Calculated properties

Q: What does r²SCAN give for monoclinic Pt₅Ge (space group C2/m)?
A: The mass per unit volume is 18.85 g/cm3, the decomposition energy (negative if stable) is 81 meV/atom, the cohesive energy per atom is 5.51 eV/atom and the density of states at the Fermi energy is 0.70 per eV per atom.

Task: estimate the r²SCAN result for orthorhombic TiMo₃Mn₂B₄ (space group Amm2).
Answer: mass per unit volume 7.62 g/cm3, decomposition energy (negative if stable) 24 meV/atom, cohesive energy per atom 5.85 eV/atom and density of states at the Fermi energy 0.40 per eV per atom